First-principles data

PET-MAD-S 1.6 (machine-learned potential) gives Hg2MgZn3Se6 [Cm] a volume of 25 Å3/atom.

PBE+D3(BJ) gives HfNbSn₂S₈ [Cm, No. 8] (+0.5% (100) biaxial strain) a unit-cell parameter a of 23.54 angstrom, a lattice constant b of 3.590 angstrom, a lattice parameter c of 6.442 angstrom, a ρ of 4.845 g cm⁻³, a mean nearest-neighbor separation of 2.512 angstrom and a smallest first-neighbour distance of hafnium of 2.531 angstrom.

HSE06@PBE predicts that vacancy-ordered double perovskite Cs2GeCl6 [Fm-3m] has a theoretical VBM–CBM gap of 3.5 eV.

PET-OMAD-S+D3(BJ) (machine-learned potential) predicts that GaBNP [P-6m2, No. 187] has an E_form of -0.1 eV/atom.

DFT-PBE predicts that YGaAlN₃ [P2₁, No. 4] (+0.8% [010] uniaxial strain) has a harmonic mean of the directional hole effective masses of 1.332 m0, an E(ε) − E(0) of 0.444 meV per atom and a longitudinal stress in uniaxial tension (+) or compression (−) of 1.425 GPa.

PET-MAD-S 1.6 (machine-learned potential) gives CdPbZr₂S₆ [Pmm2, No. 25] an E_form of -1.2 eV/atom.

DFT-PBEsol predicts that AgCu₃Co₂Sn₂ [Amm2, No. 38] has a net magnetic moment μ of 0.2 Bohr magnetons per atom.

DFT-PBE predicts that L10 NiZn [P4/mmm] (+0.5% uniaxial strain along [110]) (remark: without LO-TO splitting) has a highest-frequency Γ mode without LO–TO splitting of 248 cm⁻¹.

DFT (LDA) gives As3AlB2N6 [Cm] (on the lattice of Ga3AlB2N6) a theoretical lowest direct bandgap of 1.432 eV.

WC gives ZrTiN2 [P4/mmm] (-2.4% biaxial strain in the (001) plane) (remark: without LO-TO splitting) a highest-frequency Γ mode without LO–TO splitting of 649 cm⁻¹.

DFT (LDA) gives ordered Sn₀.₅Ge₀.₂₅Si₀.₂₅ [Pmm2, No. 25] (+2% biaxial (001) strain at constant perpendicular cell length) (remark: doubtful) a mean density of states in a window of roughly ±0.2 eV centred on EF of 0.076 states/eV per atom.

PBE+D3 predicts that In2GaSeS3 [P3m1] (at 3 GPa) has a mean density of states in a window of roughly ±0.2 eV centred on EF of 0.439 states/eV per atom.